{"formula": "amorphous oxide with a metal composition of In:Ga:Zn = 3:2:1", "case": "O atom (of a hydroxyl; neighbours Ga at 2.04 Å (which has 5 O), Zn at 2.19 Å (5 O), In at 2.21 Å (7 O); H at 0.974 Å; 0.97 Å from the defect) at interstitial H (charge +1; as a hydroxyl; nearest metals Zn at 2.3 Å, Ga at 2.4 Å, In at 2.6 Å, Ga at 3.0 Å and In at 3.0 Å)", "xc": "r2SCAN with half a core hole", "remark": "such values missed their lab check; a learned potential made the glass", "ΔE_onset (O K-edge XAS, relative to the same atom without the defect) [eV]": 2.07, "O K-edge NEXAFS centroid shift referenced to the same atom without the defect [eV]": 1.26}
{"formula": "low-density a-InGaZnO4 model with ρ = 5.24 g·cm⁻³", "case": "O atom (neighbours Ga at 1.75 Å (which has 3 O), Ga at 1.90 Å (4 O), Zn at 1.96 Å (4 O); 2.95 Å from the defect) at an O vacancy (charge +2; the missing O was bonded to 2 In and 1 Ga; nearest metals In at 2.4 Å, Ga at 2.5 Å, In at 2.6 Å, Ga at 3.2 Å and In at 3.4 Å)", "xc": "r2SCAN with half a core hole", "remark": "such values missed their lab check; a learned potential made the glass", "ΔE_onset (O K-edge XAS, relative to the same atom without the defect) [eV]": -1.41, "O K-edge NEXAFS centroid shift referenced to the same atom without the defect [eV]": -0.12}
{"formula": "amorphous In-Ga-Zn oxide (In:Ga:Zn = 4:1:1)", "case": "O atom (neighbours Ga at 1.83 Å (which has 4 O), Zn at 1.95 Å (4 O), In at 2.08 Å (6 O); 1.52 Å from the defect) at an O vacancy (charge +2; the missing O was bonded to 2 In and 1 Ga; nearest metals Ga at 2.2 Å, In at 2.3 Å, In at 2.4 Å, Zn at 3.0 Å and In at 3.0 Å)", "xc": "LAK with a full core hole on r2SCAN geometries", "remark": "such values missed their lab check; a learned potential made the glass; includes a lasting rearrangement of the glass", "ΔE_onset (O K-edge XAS, relative to the same atom without the defect) [eV]": 0.19, "O K-edge NEXAFS centroid shift referenced to the same atom without the defect [eV]": 0.37}
{"formula": "amorphous In-Ga-Zn oxide (In:Ga:Zn = 2:3:1)", "case": "O atom (of those within 4 Å) whose 1s level changes most at an O vacancy (charge 0)", "xc": "LAK with a full core hole on r2SCAN geometries", "remark": "such values missed their lab check; a learned potential made the glass; some sites may ionize in a larger cell; some sites include a lasting rearrangement of the glass", "mean shift of the O K-edge absorption onset for the 3 sites coordinated by 3 In and 1 Zn, relative to the same atom in the defect-free structure [eV]": -0.46, "mean shift of the O K-edge absorption onset for the 5 sites coordinated by 1 In and 2 Ga, relative to the same atom in the defect-free structure [eV]": -0.43, "average defect-induced shift in the absorption onset of the O K edge, same atom with and without the defect, for the 4 absorbing sites bonded to 1 In, 1 Ga and 1 Zn [eV]": -0.05, "average shift in the center of gravity of the O K-edge absorption spectrum relative to the same atom without the defect (32 sites) [eV]": -0.06, "ΔE_centroid (O K-edge XAS, same atom with defect minus without, min over 32 sites) [eV]": -0.83, "highest value over 32 sites of the oxygen K-edge X-ray absorption centroid shift, referenced to the same atom without the defect [eV]": 0.52}
{"formula": "amorphous oxide with a metal composition of In:Ga:Zn = 3:1:2", "case": "O atom (of a hydroxyl; neighbours In at 2.08 Å (which has 6 O), In at 2.13 Å (6 O), Zn at 2.15 Å (5 O); H at 1.005 Å; 1.01 Å from the defect) at interstitial H (charge +1; as a hydroxyl; nearest metals In at 2.5 Å, Ga at 2.5 Å, In at 2.6 Å, In at 2.7 Å and Zn at 2.8 Å)", "xc": "LAK with a full core hole on r2SCAN geometries", "remark": "such values missed their lab check; a learned potential made the glass", "ΔE_onset (O K-edge XAS, relative to the same atom without the defect) [eV]": 2.21, "O K-edge NEXAFS centroid shift referenced to the same atom without the defect [eV]": 1.20}
{"formula": "amorphous In2O3 (a-In2O3)", "case": "O atom (neighbours In at 2.05 Å (which has 4 O), In at 2.09 Å (5 O), In at 2.10 Å (6 O); 2.91 Å from the defect) at an O vacancy (charge 0; the missing O was bonded to 4 In; nearest metals In at 1.9 Å, In at 2.1 Å, In at 2.3 Å, In at 2.8 Å and In at 3.9 Å)", "xc": "LAK with a full core hole on r2SCAN geometries", "remark": "such values missed their lab check; a learned potential made the glass; the structure isn't a minimum in HSE06; it may ionize in a larger cell", "ΔE_onset (O K-edge XAS, relative to the same atom without the defect) [eV]": -0.50, "O K-edge NEXAFS centroid shift referenced to the same atom without the defect [eV]": -0.08}
{"formula": "amorphous Ga-Zn oxide (Ga:Zn = 1:5)", "case": "O atom (neighbours Zn at 1.91 Å (which has 4 O), Zn at 1.99 Å (4 O), Zn at 2.02 Å (5 O), Zn at 2.03 Å (4 O); 3.3 Å from the defect) at an O vacancy (charge 0; the missing O was bonded to 2 Ga and 1 Zn; nearest metals Ga at 1.3 Å, Ga at 1.5 Å, Zn at 2.6 Å, Zn at 3.1 Å and Zn at 3.1 Å)", "xc": "r2SCAN with a full core hole", "remark": "such values missed their lab check; a learned potential made the glass", "ΔE_onset (O K-edge XAS, relative to the same atom without the defect) [eV]": -0.08, "O K-edge NEXAFS centroid shift referenced to the same atom without the defect [eV]": 0.31}
{"formula": "amorphous oxide with a metal composition of In:Ga:Zn = 1:1:4", "case": "O atom (neighbours Zn at 1.94 Å (which has 4 O), Zn at 1.98 Å (4 O), Zn at 2.01 Å (4 O), Zn at 2.17 Å (5 O); 2.06 Å from the defect) at an O vacancy (charge +2; the missing O was bonded to 4 Zn; nearest metals Zn at 1.9 Å, Zn at 2.0 Å, Zn at 2.2 Å, Zn at 2.5 Å and Zn at 3.4 Å)", "xc": "LAK with a full core hole on r2SCAN geometries", "remark": "such values missed their lab check; a learned potential made the glass; includes a lasting rearrangement of the glass", "ΔE_onset (O K-edge XAS, relative to the same atom without the defect) [eV]": -0.86, "O K-edge NEXAFS centroid shift referenced to the same atom without the defect [eV]": 0.18}